Computed values

| compound | space group | functional | result |
|---|---|---|---|
| Mn2SnO4 | Cmmm | HSE06 | volume per atom 12.8 Å³/atom |
| Pt2CuAl2 | P3m1 | PET-OMat-S (machine-learned potential) | formation energy -0.67 eV per atom |